Calculated properties

rev-vdW-DF2//r2SCAN+rVV10 gives the reaction RuO4 → RuO4 (which only trades O with the surface, and is left with no bond to it) on amorphous SiO2 slab terminated by 4.1 F per nm² (surface cell area 1.45 nm²) (remark: not checked against measurements; a product has no bond to the surface, and might desorb; one patch of a glass that a learned potential made; other bonds change too; the slab has a lower form) a reaction energy from the separated reactants to the adsorbed products of -0.23 eV.
r2SCAN+rVV10//rev-vdW-DF2 predicts that the decomposition of adsorbed BOC(CH3)(CHC(CH3)(O)) to adsorbed acetylacetonate and adsorbed atomic boron on the (111) surface of iridium (acac: acetylacetonate) (remark: not checked against measurements) has a ΔE of reaction with adsorbates at infinite separation of 0.89 eV.